Compound, Method, "Common logarithm of the rate constant of the forward reaction in s⁻¹ per site, at 200 °C and unit coverages", "Common logarithm of the rate constant of the forward reaction in s⁻¹ per site, at 300 °C and unit coverages", "Common logarithm of the rate constant of the forward reaction in s⁻¹ per site, at 400 °C and unit coverages", "300 °C reverse rate constant per site at unit coverages, log10(k/s⁻¹)"
the reaction CH2C(C)C(C)CH2O* + O* → CH2C(C)C(C)CHO* + OH* on Ru(0001), harmonic transition-state theory on RPBE//rev-vdW-DF2, -3.5, -0.5, 1.6, 2.4